DFT results

- InGaZnO4 in the amorphous state, Zn atom (with a share of the trapped electrons; neighbours O at 2.02, 2.05 and 2.08 Å; nearest metal Ga at 2.50 Å; 1.48 Å from the defect) at an O vacancy (charge 0; the missing O was bonded to 1 Ga and 2 Zn; nearest metals Ga at 1.5 Å, Zn at 1.5 Å, Zn at 2.2 Å, Ga at 3.2 Å and Ga at 3.6 Å): r2SCAN (remark: such values missed their lab check; a learned potential made the glass) quadrupole coupling C_Q of ⁶⁷Zn 26.2 MHz, field-gradient asymmetry η 0.39
- amorphous In-Ga-Zn-O (In:Ga:Zn = 1:1:2), Zn atom (bonded to 4 O at 1.91 to 2.09 Å), non-defective cell, melt-quench realization 5: HSE06 on r2SCAN geometries (remark: such values missed their lab check; a learned potential made the glass) quadrupole coupling C_Q of ⁶⁷Zn -22.8 MHz